First-principles data

formula, system, theory, remark, total electron-impact ionization cross section Q_ion(10 eV) [Å²], total electron-impact ionization cross section Q_ion(12 eV) [Å²], total electron-impact ionization cross section Q_ion(15 eV) [Å²], total electron-impact ionization cross section Q_ion(20 eV) [Å²], total electron-impact ionization cross section Q_ion(30 eV) [Å²], total electron-impact ionization cross section Q_ion(50 eV) [Å²]
gaseous RuCl2Br2, name: dibromodichlororuthenium, binary-encounter-Bethe (BEB) theory on Hartree-Fock orbitals with an ωB97M-V threshold, not checked against measurements; Hartree-Fock's electronic state may differ from DFT's, 0.0662, 0.430, 2.28, 6.55, 12.1, 16.5
gaseous SnMe(NMe2), name: (dimethylamido)(methyl)tin, binary-encounter-Bethe (BEB) theory on Hartree-Fock orbitals with an ωB97M-V threshold, not checked against measurements, 0.755, 1.70, 3.24, 6.66, 11.3, 14.7